reaction Ge(NH$_{2}$)$_{3}$(g) + e⁻ → Ge(NH$_{2}$)$_{2}$⁺(g) + NH$_{2}$⁻(g) + e⁻ / PBE0-D3(BJ)//ωB97X-D3(BJ) (remark: not checked against measurements) / reaction threshold energy from thermochemistry at 0 K 9.50 eV
reaction GeH$_{2}$FCl(g) + e⁻ → GeH$_{2}$F⁻(g) + Cl(g) / CCSD(T)//ωB97X-D3(BJ) (remark: not checked against measurements) / reaction threshold energy from thermochemistry at 0 K 2.18 eV
reaction SnI$_{2}$(g) + e⁻ → SnI⁻(g) + I(g) / PBE0-D3(BJ)//ωB97X-D3(BJ) (remark: not checked against measurements) / reaction threshold energy from thermochemistry at 0 K 1.16 eV
gas-phase dissociative electron attachment e⁻ + CH2FCHF → CHF=CHF + H⁻, parent molecule: 1,2-difluoroethyl radical / ωB97M-V//ωB97X-D3(BJ) (remark: not checked against measurements) / reaction threshold energy from thermochemistry at 0 K 0.86 eV
the gas-phase dissociative electron attachment e⁻ + W(CO)3(NH3) → W(CO)2(NH3)⁻ + CO / B2GP-PLYP-D3(BJ)//ωB97X-D3(BJ) (remark: not checked against measurements) / reaction threshold energy from thermochemistry at 0 K 2.19 eV
loss of neutral InCl$_{2}$ on electron ionization of gaseous InCl$_{2}$(OSiH$_{3}$) to leave a rearranged SiH$_{3}$O⁺ cation and 2 free electrons / PBE0-D3(BJ)//ωB97X-D3(BJ) (remark: not checked against measurements) / reaction threshold energy from thermochemistry at 0 K 9.74 eV
the gas-phase dissociative ionization e⁻ + tfac → CH3C(O)CHCCF3 + O⁺ + 2 e⁻, parent molecule: the neutral radical of the trifluoroacetylacetonato ligand / r2SCAN-D4//ωB97X-D3(BJ) (remark: not checked against measurements) / reaction threshold energy from thermochemistry at 0 K 19.18 eV
electron-induced loss of a singly charged bromine cation from gas-phase MoBr(CO)4 leaving neutral Mo(CO)4 and 2 free electrons / ωB97M-V//ωB97X-D3(BJ) (remark: not checked against measurements) / reaction threshold energy from thermochemistry at 0 K 14.35 eV